BeZnSi2P4 (I-4) by DFT-PBEsol => formation energy -0.3 eV/atom
Ti6Si2C (P-62m) by DFT-PBEsol => formation energy -0.7 eV/atom
CsPt2Se3 (R-3m) by DFT (LDA) => formation energy -0.7 eV/atom
Sn2TiO4 (P-3m1) by BEEF-vdW => formation energy -1.9 eV/atom
ZrP (Fm-3m) by PET-MAD-S 1.6 (machine-learned potential) => formation energy -1.5 eV/atom
Sc2S3 (C2/m) by MACE-MPA-0+D3(BJ) (machine-learned potential) => formation energy -2.0 eV/atom [measured: Sc2S3 (Fddd): formation enthalpy -1171.5 kJ/mol, or -2.4284 eV/atom (298 K)]
Fr2Tl3InCl6 (Amm2) by DFT-PBEsol => formation energy -1.2 eV/atom
Sn3GeC2Pb2 (R3m) by DFT-r2SCAN => formation energy 0.7 eV/atom
Ti2BTe (R-3m) by DFT-PBEsol => formation energy -0.6 eV/atom
Sc2Co3Ir3B4 (Cmmm) by DFT-PBEsol => formation energy -0.6 eV/atom
Na2YBiO4 (P2/m) by optB86b-vdW => formation energy -2.3 eV/atom
Fe2PtPd (P4/mmm) by r2SCAN+rVV10 (remark: doubtful: it includes the strain energy of another functional's geometry) => formation energy -0.2 eV/atom